{"formula": "orthorhombic Tl₂PdS₂", "sg": "Cmc2₁", "xc": "DFT (PBEsol)", "enthalpy of formation [eV/atom]": -0.3}
{"formula": "orthorhombic BeCu₂PbTe₄", "sg": "Ama2", "xc": "DFT (r2SCAN)", "remark": "doubtful: it includes the strain energy of another functional's geometry", "enthalpy of formation [eV/atom]": -0.2}
{"formula": "monoclinic Ba₂BiSbO₆", "xc": "DFT (LDA)", "remark": "doubtful: it includes the strain energy of another functional's geometry", "enthalpy of formation [eV/atom]": -2.4}
{"formula": "tetragonal ordered NaZnAs₀.₅P₀.₅", "sg": "P-4m2", "xc": "MS1", "enthalpy of formation [eV/atom]": -0.3}